## Ag at the Σ11 (332)[1-10] symmetric tilt grain boundary in bcc Mo, replacing molybdenum 0.7 Å from the grain-boundary plane, one solute atom for every 0.93 nm²
DFT (r2SCAN) results
remark: this method missed its lab check
solute binding energy relative to a substitutional site in bulk Mo, negative if bound: -1.02 eV